Simulation summary

* zircon-type HfSiO$_4$, Al–F complex (Al$_{\mathrm{Si}}$–F$_{\mathrm{O}}$), charge +1, spin 1/2, about C1 symmetry, nucleus: F with 1 Al at 1.73 Å and 2 Hf at 2.19 to 2.48 Å, part of the defect, 2.78 Å from the atom with the most spin: HSE Voronoi spin population of the atom 0.002 electrons, integrated p spin density inside the atomic PAW sphere 0.003 electrons
* TaN(100) (cubic, clean, distorted), C atom (bonded to H and 2 C, and to Ta of the surface; C-C 1.45 to 1.46 Å, C-surface Ta 2.36 Å; one of 2 alike) of intact adsorbed CoCp2, coverage 0.65 per nm²: r2SCAN ΔSCF on r2SCAN+rVV10 geometries (remark: its lab check passed, but had no case like this; the thin slab distorts; the surface is metastable, as it has a lower form; partly dissociated, with a bond stretched by over 18%; the slab is probably too thin, so it may be 0.4 eV off) binding energy of the C 1s photoemission line (zero at the Fermi level, calibrated using one measured line) 284.07 eV
* Cu (Fm-3m), adsorbed atomic B on the (111) surface, unreconstructed, with the A step (close-packed, with a square microfacet), on the vicinal (557) surface with terraces 12.4 Å wide, one B per 7.6 Å of step: RPBE on rescaled PBEsol geometries (remark: the same calculation in r2SCAN+rVV10 missed its lab check) terrace-to-step segregation energy (lowest-energy site on each, positive for enrichment at steps) 1.03 eV, change in step energy per unit length on moving B from the terrace to the step -132 meV/Å, log10 of the step-to-terrace site occupancy ratio (most stable site of each, dilute Boltzmann estimate at 25 °C) 17.4, log10 of the step-to-terrace site occupancy ratio (most stable site of each, dilute Boltzmann estimate at 200 °C) 11.0, log10 of the step-to-terrace site occupancy ratio (most stable site of each, dilute Boltzmann estimate at 400 °C) 7.7
* amorphous In-Ga-Zn oxide (In:Ga:Zn = 10:1:1), In atom (bonded to 6 O; 3.64 Å from the defect) at interstitial H (charge +1; as a hydroxyl; nearest metals Zn at 2.5 Å, In at 2.8 Å, In at 2.9 Å, In at 2.9 Å and In at 3.0 Å): r²SCAN (remark: such values missed their lab check, which had only other elements; a learned potential made the glass) C_Q(¹¹⁵In) -110 MHz, asymmetry parameter η of the electric field gradient tensor 0.57
* bare Ti(0001), surface Ti atom (bonded to 2 H and 11 Ti; 0.3 Å below the adsorbate-free surface's top heavy atom) beside reacted SiMe3(NHSiMe3) (split into C6H12NSi2 (on Ti) and 7 × H (on Ti)), coverage 0.84 per nm²: RPBE ΔSCF on r2SCAN+rVV10 geometries (remark: its lab check passed, but had no case like this; other products may be lower) binding energy of the Ti 2p3/2 photoemission line (zero at the Fermi level, calibrated using one measured line) 453.36 eV, Ti 2p3/2 core-level shift with respect to the substrate line -0.37 eV
* In$_2$O$_3$ with an amorphous structure, In atom (bonded to 5 O; 3.60 Å from the defect) at an O vacancy (charge +2; the missing O was bonded to 4 In; nearest metals In at 2.2 Å, In at 2.6 Å, In at 2.7 Å, In at 2.8 Å and In at 3.6 Å): HSE06 on r2SCAN geometries (remark: such values missed their lab check, which had only other elements; a learned potential made the glass; includes a lasting rearrangement of the glass) C_Q(¹¹⁵In) -220 MHz
* Si(100)-2×1 fully covered by Br-Si-Si-Br dimers, one impact of a neutral 50 eV Ar atom, incident along the normal, aimed at a point 0.1 Å from the highest Si atom, on a line that passes 0.77 Å from Br 2.1 Å above the top and 0.10 Å from Si at the top, slab at 0 K: r2SCAN molecular dynamics (remark: one trajectory, not a mean) residual kinetic energy of the retained atoms when the run ends at 531 fs 7.35 eV, ΔE$_{pot}$(t$_{end}$ = 531 fs) 21.19 eV, accumulated damping loss E$_{damp}$ to the surrounding solid at the last time step (t = 531 fs) 14.30 eV
* GaN (10-10) surface, otherwise clean, reaction CH3* + H* → CH4(g) (recombinative desorption) at two bonded surface atoms (In-CH3 and N-H), 1.32 nm² cell: transition-state theory on r2SCAN+rVV10 (remark: this method missed its lab check on barriers) log k (base 10, s⁻¹), 700 °C -0.1, log k (base 10, s⁻¹), 900 °C 2.1, log k (base 10, s⁻¹), 1100 °C 3.7
* p(2×2)-O/Ir(111) (0.25 ML, fcc hollow), Ir atom (bonded to 5 C, and to O and 3 Ir of the surface) of intact adsorbed (1,3-cyclohexadiene)(methylcyclopentadienyl)iridium, coverage 0.98 per nm²: r2SCAN ΔSCF on r2SCAN+rVV10 geometries (remark: its lab check passed, but had no case like this; partly dissociated, with a bond stretched by over 18%; a bond of the surface opens; less sure for a transition metal in a compound) binding energy of the Ir 4f7/2 photoemission line (zero at the Fermi level, calibrated using one measured line) 61.16 eV, Ir 4f7/2 core-level shift with respect to the substrate line 0.35 eV, Ir 4f7/2 BE shift from the substrate line (initial-state part only) -0.22 eV, Ir 4f7/2 final-state shift vs. the substrate line 0.57 eV
* Ti_2 cluster on hydroxylated α-Al$_2$O$_3$(0001) with 15.3 bridging OH groups per nm², lowest form found, including any reaction with the surface: r2SCAN+rVV10 (remark: it reacts with the surface, and a lower structure may well be missing) Q$_{Bader}$ of the cluster 2.88 e, total Hirshfeld spin moment of the cluster 3.4 Bohr magnetons, metal–support adhesion energy of the whole cluster, with the free cluster held in its adsorbed shape (positive if bound) 8.20 eV
* OH/H-terminated GaAs(110) (one OH on each surface Ga, one H on each surface As), band of the rock of CH3 bonded to Si (the highest in wavenumber of 3 such; 3 modes per cell) at the reacting site after the step O-H* + SiMe3(NMe2) → O-SiMe3* + HNMe2, 1.4 nm² cell: r2SCAN+rVV10 (remark: the product may have lower forms) minimum harmonic wavenumber among the band's modes 845 1/cm, harmonic vibrational frequency of the band's highest mode 866 1/cm, harmonic vibrational wavenumber for light polarised along the surface normal 846 1/cm, band position (harmonic, electric vector parallel to the surface) 854 1/cm
* reaction ZrF$_4$* + SiH$_3$* → ZrF$_3$* + SiH$_3$F* on Si-terminated ZrSi$_2$(021) (axes c < a < b): rev-vdW-DF2 (remark: this method puts whole depositions too far uphill) reaction energy with each species adsorbed separately 0.85 eV
* beta-Si3N4 (P63/m), B on Si's site next to Ti on Si's site, in its lowest form at each charge: HSE (remark: not checked against measurements) minimum eigenvalue of the elastic dipole tensor P(q = -1), electron chemical potential at the VBM (positive for a defect that expands the host) -5.4 eV, intermediate principal value of the force dipole tensor (elastic dipole, positive for dilation of the crystal) in the -1 charge state, E$_F$ at the valence band top 0.8 eV, largest elastic dipole eigenvalue at charge -1, Fermi energy at the valence-band maximum (positive if the lattice expands) 2.6 eV
* reaction Al(EtCp)I2* → Al(EtCp)I* + I* on Al/Ir-terminated IrAl(110): optB88-vdW//rev-vdW-DF2 (remark: the same calculation in rev-vdW-DF2 missed its lab check; an adsorbate's ring lies on the surface, and has nearly left its metal; DFT didn't follow the whole path) reaction barrier measured from the adsorbed reactant 0.05 eV
* baddeleyite-type HfO$_2$, Sn–O complex (Sn$_{\mathrm{Hf}}$–O$_{\mathrm{i}}$), charge +1, spin 1/2, about C1 symmetry, nucleus: Sn with 7 O at 2.03 to 2.40 Å, part of the defect, 2.84 Å from the atom with the most spin: PBEsol on HSE06 geometries (remark: the isotropic part lacks core polarization) Fermi contact term of the ¹¹⁹Sn hyperfine interaction -62.3 MHz, anisotropic ¹¹⁹Sn hyperfine coupling constant b (A∥ = a + 2b) -8.08 MHz
* amorphous SiO2 with 2.1 OSiMe3 and 2.1 OH per nm², etch step (*O)3Si(OH) + HF(g) + H2O(g) → (*O)3SiF + H2O(g) + H2O(g) (HF replacing OH, with H2O as the proton's relay), at the Si that starts bonded to O at 1.60, O at 1.61, O at 1.62 and O at 1.65 Å, whose 1.62 Å bond breaks, 1.45 nm² cell: HSE06-D3(BJ)//r2SCAN+rVV10 (remark: one patch of a glass that a learned potential made; one site of one small amorphous model) calculated electronic band gap of the thin slab prior to the step, with surface states included 6.50 eV, E$_{HOMO}$ − E$_{vac}$ of the slab before reaction -7.68 eV, lowest unoccupied level of the slab relative to the vacuum level before reaction -1.18 eV, calculated thin-slab band gap including surface states after the reaction step and removal of any gaseous product 6.42 eV, vacuum-aligned highest occupied level of the product slab, free of gaseous products -7.44 eV, slab LUMO energy vs. vacuum after reaction, with any gas-phase product removed -1.02 eV
* gaseous Mo(EtCp)(CO)2, name: dicarbonyl(ethylcyclopentadienyl)molybdenum: binary-encounter-Bethe (BEB) theory on G0W0 levels//ωB97X-D3(BJ) (remark: not checked against measurements) electron-impact total ionization cross section (TICS) at 8 eV 0.412 Å², electron-impact total ionization cross section (TICS) at 10 eV 1.66 Å², electron-impact total ionization cross section (TICS) at 12 eV 3.21 Å², electron-impact total ionization cross section (TICS) at 15 eV 6.15 Å², electron-impact total ionization cross section (TICS) at 20 eV 12.5 Å², electron-impact total ionization cross section (TICS) at 30 eV 21.6 Å²
* Nb-site Ga in amorphous NbN, mean over sites: PBEsol on r2SCAN geometries (remark: not checked against measurements; a learned potential made the glass; some hops end in hardly any well; only 2 sites gave a value; sites were chosen for an easy hop of the host's atom) activation barrier for a jump into an adjacent vacant Nb site 0.15 eV
* clean MgO(100), reaction H2S → SH* + H* (dissociative adsorption), 1.41 nm² cell: r2SCAN+rVV10 H–O distance for the bond formed in the reaction, in the product 1.03 Å, S–Mg distance for the bond formed in the reaction, in the product 2.56 Å
* zinc-blende InP (F-43m), O on P's site next to P on In's site, charge +3, C3v symmetry: PBEsol at r2SCAN's lattice P–O bond length at the defect (64-site supercell, single k-point) 1.519 Å
* Ta(110) with a terrace F density of 7.3 per nm², etch step *TaF3 + *F → TaF4(g) (the Ta is an adatom, and takes F from the terrace), 1.23 nm² cell: RPBE//r2SCAN+rVV10 (remark: not checked against measurements) activation energy from the initial state 0.10 eV, energy barrier of the back reaction from the adsorbed products 0.32 eV
* the reaction Ni(acac)2(g) + 3/2 HCHO(g) → Ni(s) + 3 C2H2(g) + 11/2 CO(g) + 11/2 H2(g), acac: acetylacetonate: RPBE//rev-vdW-DF2 (remark: this method missed its lab check, putting depositions too far uphill) ΔE$_{el}$ for the reaction 12.15 eV, Gibbs free energy change at 200 °C for gaseous reactants and products each at 1 bar 2.53 eV, Gibbs free energy change at 300 °C for gaseous reactants and products each at 1 bar 0.87 eV, Gibbs free energy change at 400 °C for gaseous reactants and products each at 1 bar -0.79 eV
* interface-adjacent H interstitial in the HfO$_2$/GaN(0001) heterostructure, 1.2 Å into the GaN from interface 1, the Ga face, (0001), of GaN against HfO2, bonded to 1 N at charge +1, bonded to 1 Ga + 1 Hf at charge -1: r²SCAN (remark: one site in one model; a metastable level in HSE06; includes a wider rearrangement of the stack; the H stays a proton, with its electrons on the stack's own atoms; the same calculation in HSE06 missed its lab check) defect transition level (+1/0) above E$_V$ of GaN 2.28 eV
* a-InGaZnO (In:Ga:Zn = 1:3:6), O atom (bonded to 1 Ga and 3 Zn; 3.37 Å from the defect) at an O vacancy with one H 2.9 Å away (charge -1; as H on metal; the missing O was bonded to 1 Ga and 3 Zn; the metals nearest to the vacant site are Zn at 1.7 Å, Ga at 1.7 Å, Zn at 1.7 Å, Zn at 2.6 Å and Zn at 2.9 Å): r²SCAN (remark: such values missed their lab check; a learned potential made the glass; metals trap two of the electrons, and in HSE06 such forms are almost never as stable as charge +1) ¹⁷O C_Q -2.70 MHz, asymmetry parameter η of the electric field gradient tensor 0.59
* gas-phase WH(CH$_3$)$_5$ + SiH$_4$ ligand-exchange product complex before dissociation into WH$_2$(CH$_3$)$_4$ and SiH$_3$CH$_3$, singlet: PBE0-D3(BJ)//ωB97X-D3(BJ) (remark: not checked against measurements) ΔH_298 with respect to the isolated reactants -117.5 kJ mol⁻¹
* Ge, substitutional S dopant, in its lowest form at each charge: HSE formation enthalpy change ΔH$_f$ of the defect (q = +1, E$_F$ = E$_{VBM}$) at -1.5% hydrostatic volumetric strain 33 meV, formation enthalpy change ΔH$_f$ of the defect (q = +1, E$_F$ = E$_{VBM}$) at +1.5% hydrostatic volumetric strain -35 meV, ΔE$_f$ at -2% biaxial strain in the (001) plane, lowest-energy defect orientation, q = +1, E$_F$ = E$_{VBM}$ 131 meV, ΔE$_f$ at +2% biaxial strain in the (001) plane, lowest-energy defect orientation, q = +1, E$_F$ = E$_{VBM}$ 93 meV, strain-induced shift in formation energy for the lowest-energy defect orientation, uniaxial stress along [110], -1% strain, q = +1, E$_F$ = E$_{VBM}$ 74 meV, strain-induced shift in formation energy for the lowest-energy defect orientation, uniaxial stress along [110], +1% strain, q = +1, E$_F$ = E$_{VBM}$ 19 meV
* Ti-site Mg in amorphous Ru$_{50}$Ti$_{50}$, mean over sites: r²SCAN (remark: not checked against measurements; a learned potential made the glass; only 1 site gave a value; sites were chosen for an easy hop of the host's atom) E$_b$(solute–V_Ti), neighbouring pair, positive for attraction 0.01 eV, activation barrier for a jump into an adjacent vacant Ti site 0.40 eV
* gas-phase oxidative addition Rh(C2H4)2(acac) + N2H4 → Rh(C2H4)2(acac)(NH2)2, acac: acetylacetonate: ωB97X-D3(BJ) partial charge on the product's rhodium atom (Hirshfeld scheme) 0.51 e
* first intermediate in the aqueous cleavage of the Si-O bond of Si(NH2)(OH)2-OSiH3 (a cluster model of silicon oxynitride) by two HF, 3 further explicit waters, etchant at 1 mol/L, its parts already together, associative path; at this point: adduct: B3LYP-D4/C-PCM Si–O_LG distance (LG: leaving group) 1.655 Å, d(Si–F) of the new bond 1.711 Å, angle between the newly bound group and the leaving group at the reaction center 93 deg
* decomposition of chemisorbed or physisorbed AlHCl to surface-bound AlH and Cl on Al/Ru-terminated RuAl(110): harmonic transition-state theory on r2SCAN+rVV10//rev-vdW-DF2 (remark: the same calculation in rev-vdW-DF2 missed its lab check on barriers; the slab's lower magnetic state isn't used) log₁₀ of the forward rate constant k$_f$ (s⁻¹) at 200 °C 3.0, log₁₀ of the forward rate constant k$_f$ (s⁻¹) at 300 °C 4.7, log₁₀ of the forward rate constant k$_f$ (s⁻¹) at 400 °C 5.8, 300 °C reverse rate constant per site at unit coverages, log10(k/s⁻¹) 11.1
* pristine Ru(0001), band of the bend of SiH bonded to three Ru (mixed with the antisymmetric stretch of H bonded to Ru and Si; the lower in wavenumber of 2 such; 2 modes per cell) at the reacting site before the step SiH3* → SiH2* + H* (earlier: SiH4 dissociates at its bond to H), 1.0 nm² cell: r2SCAN+rVV10 (remark: other bonds also changed, which the equation doesn't show) band composition (share of the assigned motion) 53 %
* monoclinic ZrO$_2$ (P2$_1$/c, no. 14), Pt atom occupying a Zr lattice site, net spin 0 μB at charge -2 and 1 μB at charge -3: DD-r2SCAN (remark: one charge is never the lowest (negative U)) E(-3/-2) - E$_{VBM}$ 5.39 eV, E$_{CBM}$ - E(-3/-2) 0.62 eV